Simulation summary

Q: What does DFT-PBEsol give for ZnGa2ZrN4 in I-4, #82?
A: The static dielectric constant is 12.